Computed values

crystal; symmetry; method; result; experimental value
tetragonal Rh4Zn3Sn; I4/mmm; PET-MAD-S 1.6 (machine-learned potential); "VRH shear modulus G 82.46 GPa; E_Hill 213.4 GPa; C11 289.4 GPa; C12 104.0 GPa; C13 124.3 GPa; C33 270.5 GPa"; -
monoclinic CuNi2Se4; C2/m; MACE-MPA-0 (machine-learned potential); "VRH shear modulus G 19.88 GPa; E_Hill 54.38 GPa; νH 0.368; longitudinal sound velocity vl (polycrystalline) 3.792 km/s; polycrystalline transverse sound velocity 1.734 km/s; θD^el 222.7 K"; -
triclinic Li2ScGaSe2Te2; P1; PET-OMAD-S (machine-learned potential); "VRH shear modulus G 11.72 GPa; E_Hill 31.20 GPa; νH 0.331; longitudinal sound velocity vl (polycrystalline) 3.293 km/s; polycrystalline transverse sound velocity 1.655 km/s; θD^el 185.9 K"; -
Ta2Si; I4/mmm; PET-OMat-S (machine-learned potential); "VRH shear modulus G 79.64 GPa; E_Hill 209.7 GPa; C11 272.2 GPa; C12 153.4 GPa; C13 133.5 GPa; C33 335.4 GPa"; -
rhombohedral Zn5Hg2Se7; R3m; Stillinger-Weber (force field); "VRH shear modulus G 24.87 GPa; E_Hill 65.73 GPa; C11 104.9 GPa; C12 47.43 GPa; C13 39.84 GPa; C33 91.44 GPa"; -
monoclinic HSbSe2; C2/m; PET-OMat-S+D3(BJ) (machine-learned potential); "VRH shear modulus G 7.12 GPa; E_Hill 19.08 GPa; νH 0.339"; -
monoclinic Rb2LaInO4; P2/m; SevenNet-l3i5+D3(BJ) (machine-learned potential); "VRH shear modulus G 37.17 GPa; E_Hill 95.88 GPa; νH 0.290; longitudinal sound velocity vl (polycrystalline) 4.667 km/s; polycrystalline transverse sound velocity 2.540 km/s; θD^el 324.3 K"; -
tetragonal gallium vanadate (GaVO4); I4_1/amd; PET-MAD-S 1.6+D3(BJ) (machine-learned potential); "VRH shear modulus G 54.31 GPa; E_Hill 149.3 GPa; C11 305.7 GPa; C12 105.6 GPa; C13 184.3 GPa; C33 226.7 GPa"; -
tetragonal Co3Pd2; P4/mmm; EAM (force field); "VRH shear modulus G 61.73 GPa; E_Hill 166.9 GPa; C11 286.3 GPa; C12 114.9 GPa; C13 168.3 GPa; C33 215.9 GPa"; -
cubic LuCr4Cu3O12; Im-3; SevenNet-0 (machine-learned potential); "VRH shear modulus G 63.26 GPa; E_Hill 172.0 GPa; C11 274.9 GPa; C12 168.5 GPa; C44 71.00 GPa; νH 0.359"; -
rhombohedral nickel (Ni); R-3m; PET-OMat-S (machine-learned potential); "VRH shear modulus G 83.21 GPa; E_Hill 219.9 GPa; C11 334.8 GPa; C12 153.8 GPa; C13 125.5 GPa; C33 366.6 GPa"; Ni (Fm-3m): shear modulus = 77 GPa (approximate), Young's modulus = 199.5 GPa (293 K, unmagnetised, soft)
orthorhombic Zr2Rh4CoNi; Cmmm; MACE-MPA-0 (machine-learned potential); "VRH shear modulus G 88.25 GPa; E_Hill 228.9 GPa; νH 0.297; longitudinal sound velocity vl (polycrystalline) 5.567 km/s; polycrystalline transverse sound velocity 2.991 km/s; θD^el 403.4 K"; -